First-principles data

the aqueous cleavage of the Si-O bond of Si(OSiH3)2(NH2)-OSiH3 (a cluster model of silicon oxynitride) by water, 3 further explicit waters, in pure water, an alternative to the lowest path found, associative path by ωB97M-V/C-PCM//B3LYP-D4 (remark: this method missed its lab check) => ΔG‡(25 °C, largest rise from reactants or any earlier minimum) 90.1 kJ mol⁻¹
tetragonal (P42/nmc) HfO₂ co-doped with Y on 6.25% and Ti on 3.12% of the cation sites, with compensating vacancies on 1.56% of the O sites, stress-free, one quasi-random Hf29Y2TiO63 cell by DFT (PBEsol) (remark: the same calculation in r2SCAN+rVV10 missed its lab check) => average clamped static dielectric constant 41.4, smallest principal static relative permittivity, strain-clamped 22.2, intermediate principal static dielectric constant at constant strain 49.8, largest principal static relative permittivity ε^S 52.1
wurtzite GaN with Zn on 16.7% of the cation sites and Ti on 16.7% of the cation sites, (0001) film at -2% biaxial strain, one quasi-random Ga32Zn8Ti8N48 cell, single domain by DFT (PBEsol) (remark: not checked against measurements) => piezoelectric coefficient e33 0.57 C m⁻², piezoelectric coefficient e31 -0.59 C m⁻², piezoelectric coefficient e15 -0.32 C m⁻², effective thin-film piezoelectric coefficient e31,f -0.79 C m⁻²
oxygen vacancy in 2:3:1 amorphous In-Ga-Zn oxide (In:Ga:Zn cation ratio), 174-atom sample no. 1 by DD-PBE0 (remark: a learned potential made the glass; not checked against measurements) => depth of the thermodynamic transition level ε(+2/0) below the CBM, using the most stable site for each charge 0.20 eV